DFT results

Calculations on gaseous TaBr2 (name: tantalum dibromide) with r2SCAN-D4//ωB97X-D3(BJ) (remark: not checked against measurements; a ground state's spin is unsure) yield a vertical ionization energy of 7.85 eV, an adiabatic ionization energy of 7.52 eV, a vertical electron affinity of 1.24 eV, an adiabatic electron affinity of 1.39 eV and an anion vertical detachment energy of 1.45 eV.
Calculations on the reaction Al(Me-amd)(CH3)* → Al(CH3)* + Me-amd* on Rh(111) (Me-amd: N,N'-dimethylacetamidinate) with RPBE//rev-vdW-DF2 (remark: this method puts whole depositions too far uphill) yield a reaction energy (each species adsorbed separately) of -0.11 eV.
Calculations on the reaction Ir(cod)Cp(g) + 13 (CH3)2NNH2(g) → Ir(s) + 13 CH3NCH2(g) + 13 HCN(g) + 43/2 H2(g) (cod: 1,5-cyclooctadiene) with RPBE//rev-vdW-DF2 (remark: this method missed its lab check, putting depositions too far uphill) yield an electronic reaction energy of 17.71 eV, a reaction free energy with each gas at 1 bar (200 °C) of -12.15 eV, a reaction free energy with each gas at 1 bar (300 °C) of -17.06 eV and a reaction free energy with each gas at 1 bar (400 °C) of -22.04 eV.
With r2SCAN ΔSCF on r2SCAN+rVV10 geometries, we obtain for a surface Hf atom (bonded to 6 O, and to I of the adsorbate; 1.8 Å below the adsorbate-free surface's top heavy atom; one of 3 alike) beside reacted HfI4 (split into HfI3 (on Hf and O) and I (on Hf)) on hydroxyl-covered monoclinic HfO2(-111) with OH densities of 2.3 nm⁻² (terminal) and 2.3 nm⁻² (bridging) (adsorption density 0.76 nm⁻²) (remark: its lab check passed, but had no case like this; other products may be lower; less sure for a transition metal in a compound) a core-level Hf 4f7/2 binding-energy shift (relative to the substrate's own line) of 0.07 eV, an initial-state part of the Hf 4f7/2 shift (relative to the substrate's own line) of 0.15 eV and a final-state (screening) part of the Hf 4f7/2 shift (relative to the substrate's own line) of -0.08 eV.
With r2SCAN+rVV10, we obtain for a single CO molecule interacting with a perfect freestanding hexagonal SiO2 bilayer a zero-point correction to the energy relative to the free gas (at the transition state for passing through) of 0.055 eV.
Calculations on an isolated pair of neutral Sn and Cs atoms (lowest electronic state found, relative to the separate atoms) with scalar-relativistic r2SCAN (remark: not checked against measurements) yield an interaction energy (1.4 Å apart) of 68.71 eV, an interaction energy (1.5 Å apart) of 48.62 eV, an interaction energy (1.6 Å apart) of 34.46 eV, an interaction energy (1.8 Å apart) of 17.16 eV, an interaction energy (2 Å apart) of 8.340 eV and an interaction energy (2.2 Å apart) of 3.834 eV.
With r2SCAN+rVV10, we obtain for F-containing a-Al2O3 after O → 2 F exchange at 3.6 O/nm² (rearranged structure) (1.11 nm² supercell) (remark: a rebuilt layer, which a real surface needn't reach; one patch of a glass that a learned potential made) a highest occupied level of the slab's upper half (relative to vacuum) of -9.21 eV and a lowest unoccupied level of the slab's upper half (relative to vacuum) of -3.46 eV.
Calculations on a Si atom (bonded to 4 O at 1.58 to 1.65 Å; 2.9 Å into the amorphous SiO2 from the SiO2/HfO2 interface nearest the channel's lower face) in a stack of HfO2/nitrided-SiO2 gate stack on Si(001) with HSE06 ΔSCF (remark: atoms' shifts narrowly missed their lab check; one small model of the interface; the frozen core made Si's shifts 12% too large in test molecules; includes this model's interface dipole) yield a core-level Si 2p binding-energy shift (relative to the mean line inside the Si) of 4.20 eV.
With ωB97M-V//ωB97X-D3(BJ), we obtain for the gas-phase dissociative ionization e⁻ + 4-MeOC6H4NH2 → C7H8NO (SMILES COc1ccc([NH])cc1) + H⁺ + 2 e⁻ (parent molecule: 4-methoxyaniline) a thermochemical threshold energy at 0 K of 17.18 eV.
Calculations on Br trapped at a vacancy in Mo in Im-3m with RPBE on rescaled r2SCAN geometries (remark: not checked against measurements; the small cell strains the interstitial, raising its energy) yield a log10 of the vacancies per host atom needed to trap half of the Br (100 °C) of -105.2, a log10 of the vacancies per host atom needed to trap half of the Br (400 °C) of -58.4 and a log10 of the vacancies per host atom needed to trap half of the Br (800 °C) of -36.7.
Calculations on nitrogen substituting for oxygen in amorphous gallium zinc oxide with Ga:Zn = 5:1 (at an O position whose bonds measured 1.90 and 1.92 Å to Ga and 2.01 and 2.12 Å to Zn before the defect was created) with HISS (remark: a learned potential made the glass; not checked against measurements, and a related check on crystals missed; one site in one model) yield a reaction energy of filling the O vacancy (negative if favourable) (from ½N2, charge 0 when empty and -1 when filled, Fermi level at the conduction band minimum) of -1.29 eV and a reaction energy of filling the O vacancy (negative if favourable) (from ½N2, charge +2 when empty and -1 when filled, Fermi level at the conduction band minimum) of -3.87 eV.
Calculations on CNH_ads → CN_ads + H_ads on aluminum-terminated theta-phase CuAl2(001) with RPBE//rev-vdW-DF2 (remark: not checked against measurements; the surface itself rearranges) yield a reaction energy (each species adsorbed separately) of 0.00 eV.